Computed values

DFT-r2SCAN gives Pd2Cu3Ag (P4/mmm) a reflectivity at 450 nm of 55 %, a reflectivity at 550 nm of 62 %, a reflectivity at 633 nm of 65 % and a reflectivity at 650 nm of 65 %.

DFT-r2SCAN predicts that AlMn$_{6}$Ge (P4/mmm) has a n(Mn 3d) per atom summed over filled states of 5.7, a DOS-weighted average of E − E$_{F}$ over occupied Mn 3d states of -3.05 eV, a n(Al 3p) per atom summed over filled states of 2.9, a DOS-weighted average of E − E$_{F}$ over occupied Al 3p states of -3.41 eV, a n(Ge 4s) per atom summed over filled states of 1.5 and a DOS-weighted average of E − E$_{F}$ over occupied Ge 4s states of -9.55 eV.